Calculated properties

## gaseous TeI4, name: tellurium tetraiodide
ωB97X-D3(BJ) results
distance from the Te centre to the nearest ligand I atom: 2.629 Å
max. central atom-ligand distance d(Te-I): 2.807 Å
narrowest I–Te–I angle: 90 deg
largest angle subtended at Te by two I atoms: 180 deg